| Formula | System | Method | Remark | Relative energy of substitutional B, referenced to the most stable B state there [eV] | Relative energy of interstitial B, referenced to the most stable B state there [eV] |
|---|---|---|---|---|---|
| B diffusion along the coherent interface of W(001) with TiN(001) | matched at 1:1 surface cells, rotated by 0°, TiN strained by 5.9% and 5.9% | RPBE | the same calculation in r2SCAN missed its lab check; an idealized interface | 1.77 | 0.00 |
| B diffusion in bulk fcc Ir | - | r2SCAN meta-GGA | this method missed its lab check | 0.61 | 0.00 |